| Formula | Case | Method | Remark | Result |
|---|---|---|---|---|
| a-SiO₂ with 4.1 F atoms/nm² | etch step (*O)SiF3 + HCl(g) → *OH + SiClF3(g) (HCl breaking the last Si-O back bond; once the site has reacted with 1 HF), at the silicon atom originally bound to fluorine at 1.56, 1.57 and 1.57 Å and to oxygen at 1.61 Å, with the 1.61 Å bond being cleaved, 1.45 nm² slab model | HSE06-D3(BJ)//r2SCAN+rVV10 with a ωB97M-V cluster correction | not checked against measurements; one patch of a glass that a learned potential made; one site of one small amorphous model; the surface is metastable, as it has a lower form | binding energy of the reactant to the surface (negative if bound) -0.18 eV; overall reaction energy (isolated reactants to isolated products) 0.29 eV; reaction energy from separated reactants to adsorbed products -0.08 eV; desorption energy of the gas-phase product 0.37 eV |
| Si(111), with one H on each top Si atom | etch step (*Si)3Si(NH2) + H2O(g) → (*Si)2Si(NH2)(OH) + *SiH (H2O breaking the Si-Si back bond), 1.15 nm² cell | RPBE//r2SCAN+rVV10 | not checked against measurements | binding energy of the reactant to the surface (negative if bound) -0.08 eV; product energy minus the sum of the isolated reactant energies 0.61 eV |